Calculated properties

ωB97M-V//ωB97X-D3(BJ) gives the dissociation of gaseous SiH₂(OH)⁺ into SiH(OH) and H⁺ (remark: not checked against measurements) a dissociation energy at 0 K of 8.51 eV. scalar-relativistic ωB97M-V gives a free pair of neutral rhenium and mercury atoms (most stable electronic state found within the spin-unrestricted approach) (remark: unlike r2SCAN's) a net number of unpaired spins (0.7 Å apart) of 1.